First-principles data

| Crystal | System | Method | Remark | r(Nb-F) at the TS, bond formed [Å] | Lower bound on the imaginary frequency of the transition state [1/cm] |
|---|---|---|---|---|---|
| Nb(110) with 7.3 F per nm² on its terrace | etch step *NbOF + *F → NbOF2(g) (the Nb is an adatom, and takes F from the terrace), 1.23 nm² cell | r2SCAN+rVV10 | a structure isn't fully relaxed; its electronic state is in doubt | 2.10 | 93 |